cubic CdSe(110) with a CoSi(110) overlayer by r2SCAN+rVV10 (remark: this method failed a lab check: work of separation) → interfacial work of separation 1.11 J m-2
GeI2 on PtS2 by HSE06 with r2SCAN's spin-orbit shift → calculated band gap Eg of PtS2 2.62 eV, calculated band gap Eg of GeI2 2.66 eV
SrZnF4(112) deposited on RbLuO2(10-14) by r2SCAN+rVV10 with HSE06 band edges → valence band discontinuity ΔEv (positive if higher in SrZnF4) -5.04 eV, conduction band discontinuity ΔEc (positive if higher in SrZnF4) -2.55 eV
CaWO4(001) with an YB4(001) overlayer by r2SCAN+rVV10 → minimum distance across the interface d_min 2.16 angstrom, interfacial dipole -0.376 eV
Si(100) with a TlSe(110) overlayer by r2SCAN+rVV10 → interfacial work of separation 1.18 J m-2, minimum distance across the interface d_min 2.27 angstrom, interfacial dipole -0.514 eV
Si3Ge(110) [diamond structure (100)] with a ZrH2(101) overlayer, coincidence cell 2 by r2SCAN+rVV10 → minimum distance across the interface d_min 2.36 angstrom
P4/nmm SrHCl(001) on I4/mmm Ca2ZnN2(001) by r2SCAN+rVV10 → interfacial work of separation 0.287 J m-2, minimum distance across the interface d_min 3.10 angstrom, interfacial dipole 0.144 eV
InP(110) with a BaZnO2(01-12) overlayer by r2SCAN+rVV10 → interfacial work of separation 1.24 J m-2, minimum distance across the interface d_min 2.12 angstrom, interfacial dipole -0.927 eV
interface of AlSb with Al0.125Ga0.875Sb, coherently strained to (001)-oriented GaSb by HSE06 + spin-orbit coupling → conduction band discontinuity ΔEc (positive if higher in Al0.125Ga0.875Sb) -0.352 eV, valence band discontinuity ΔEv (positive if higher in AlSb) -0.387 eV, calculated band gap Eg of AlSb 1.46 eV, calculated band gap Eg of Al0.125Ga0.875Sb 0.716 eV
interface of GaN with In0.25Al0.125Ga0.625N, coherently strained to (0001)-oriented GaN by HSE06 + spin-orbit coupling → conduction band discontinuity ΔEc (positive if higher in In0.25Al0.125Ga0.625N) -0.527 eV, calculated band gap Eg of GaN 3.22 eV, calculated band gap Eg of In0.25Al0.125Ga0.625N 2.45 eV
F-43m BN(110) on F-43m TiCoSb(110) by r2SCAN+rVV10 with HSE06 band edges → valence band discontinuity ΔEv (positive if higher in BN) -1.95 eV, conduction band discontinuity ΔEc (positive if higher in BN) 2.44 eV
Al0.6875Ga0.3125P0.625Sb0.375/AlAs on Al0.6875Ga0.3125P0.625Sb0.375(110) by HSE06 + spin-orbit coupling → valence band discontinuity ΔEv (positive if higher in Al0.6875Ga0.3125P0.625Sb0.375) 0.501 eV, calculated band gap Eg of Al0.6875Ga0.3125P0.625Sb0.375 1.47 eV, calculated band gap Eg of AlAs 1.96 eV
PtTe2(0001)/hexagonal GaN(10-10) by r2SCAN+rVV10 with HSE06 band edges (remark: this method failed a lab check: a barrier's change between two metals on one substrate) → n-SBH 1.60 eV, p-SBH 1.60 eV
NbSi2(0001)/In4Se3(010) by r2SCAN+rVV10 with HSE06 band edges (remark: this method failed a lab check: a barrier's change between two metals on one substrate) → n-SBH -0.0101 eV, p-SBH 0.633 eV
ScB2(11-20) with an In(101) overlayer, coincidence cell 4 by r2SCAN+rVV10 → interfacial work of separation 2.12 J m-2, minimum distance across the interface d_min 2.55 angstrom, junction contact potential 0.181 eV
GaAs0.5P0.5/In0.125Al0.1875Ga0.6875As on GaAs(001) by HSE06 + spin-orbit coupling → conduction band discontinuity ΔEc (positive if higher in In0.125Al0.1875Ga0.6875As) -0.253 eV, valence band discontinuity ΔEv (positive if higher in GaAs0.5P0.5) -0.0975 eV, calculated band gap Eg of GaAs0.5P0.5 1.73 eV, calculated band gap Eg of In0.125Al0.1875Ga0.6875As 1.38 eV
cubic C(111) with a NbTe4(100) overlayer by r2SCAN+rVV10 → minimum distance across the interface d_min 2.20 angstrom
Fm-3m PbS(100) on C2/m As2Te3(100) by r2SCAN+rVV10 with HSE06 band edges → valence band discontinuity ΔEv (positive if higher in PbS) 0.507 eV, conduction band discontinuity ΔEc (positive if higher in PbS) 0.285 eV
Pm-3m NbRh3(111) on C2/m NbSb2(10-1) by r2SCAN+rVV10 → interfacial work of separation 2.61 J m-2, minimum distance across the interface d_min 2.54 angstrom, junction contact potential 0.194 eV
Au(111)/Sr3V2O8(0001) by r2SCAN+rVV10 with HSE06 band edges (remark: this method failed a lab check: a barrier's change between two metals on one substrate) → n-SBH 3.61 eV, p-SBH 1.62 eV
hexagonal BN(0001) deposited on In2Si2O7(110) by r2SCAN+rVV10 with HSE06 band edges → valence band discontinuity ΔEv (positive if higher in BN) 1.50 eV, conduction band discontinuity ΔEc (positive if higher in BN) 2.24 eV
RbCl(100) with a Gd3NbO7(010) overlayer by r2SCAN+rVV10 → interfacial work of separation 0.532 J m-2, minimum distance across the interface d_min 2.75 angstrom, interfacial dipole 0.425 eV
amorphous Zr0.6Y0.4O1.8 on GaN by r2SCAN meta-GGA (remark: a learned potential made the glass) → density ρ of the insulating film 5.14 g/cc, ε∞ of the gate dielectric 4.19
TaAs2(20-1) with a WB(001) overlayer by r2SCAN+rVV10 → interfacial work of separation 2.33 J m-2, minimum distance across the interface d_min 2.07 angstrom, junction contact potential -0.473 eV
MoSe2/WSe2 van der Waals heterostructure by r2SCAN+rVV10 → binding energy Eb 17.4 meV Å⁻², van der Waals gap 3.54 angstrom, interfacial dipole 0.0273 eV
Sc6Sn2O [P-3m1] by r2SCAN meta-GGA → weight gain in the first step of magnesium uptake 4.0 %
monolayer phosphorene on Pd(110) by r2SCAN+rVV10 with HSE06 band edges (remark: the sheet didn't stay whole; this method failed a lab check: a barrier's change between two contacts, against spectra) → n-SBH 0.594 eV, p-SBH 0.923 eV
ZrSiO4(100) with a Sr2NI(0001) overlayer by r2SCAN+rVV10 → interfacial work of separation 0.197 J m-2, minimum distance across the interface d_min 3.26 angstrom, interfacial dipole -0.199 eV
YOF(0001) with a KBiS2(11-20) overlayer by r2SCAN+rVV10 → interfacial work of separation 0.325 J m-2, minimum distance across the interface d_min 2.51 angstrom, interfacial dipole -0.383 eV
P42/mnm Ti2N(110) on P63/mmc Ru(10-10) by r2SCAN+rVV10 → interfacial work of separation 5.38 J m-2, minimum distance across the interface d_min 2.25 angstrom, junction contact potential -1.35 eV
ScPdSb(110) with a CaTiO3(100) overlayer, coincidence cell 2 by r2SCAN+rVV10 → interfacial work of separation 1.51 J m-2, minimum distance across the interface d_min 1.93 angstrom, interfacial dipole -0.325 eV
Fe3Pd4 [C2/m] by r2SCAN meta-GGA → modulus of elasticity in shear 50 GPa, Young's modulus 137 GPa